Au6 Rh1 Zr2 [C2/m], (001) face, 18.7-Å-thick slab / hybrid DFT (HSE06) (remark: doubtful: it includes the strain energy of another functional's geometry) / surface energy per unit area 1.60 J m-2
ordered CdS0.2Te0.8 [Imm2], (100) face, 6.7-Å-thick slab / hybrid DFT (HSE06) / surface energy per unit area 0.27 J m-2
B1 Ca3 Ir2 [C2/c], (100) face, 13.4-Å-thick slab / DFT (r2SCAN) / surface energy per unit area 1.14 J m-2
RuNi4Al5 [C2/m], (100) surface, 11.8 Å film / MACE-MPA-0 (machine-learned potential) / surface energy per unit area 1.98 J m-2
Bi2 Pt1 Se1 [R-3m], (11-20) face, 7.9-Å-thick slab / DFT (r2SCAN) / surface energy per unit area 0.55 J m-2
C3 Ge1 Si3 Sn1 [Amm2], (010) face, 13.8-Å-thick slab / DFT (r2SCAN) / surface energy per unit area 1.54 J m-2
ordered In0.25Ga0.25Al0.5P [I-42m], (100) face, 5.6-Å-thick slab / DFT (r2SCAN) / surface energy per unit area 1.09 J m-2
Ni5 Pt3 [P4/mmm], (110) face, 9.4-Å-thick slab / hybrid DFT (HSE06) (remark: doubtful: it includes the strain energy of another functional's geometry) / surface energy per unit area 1.49 J m-2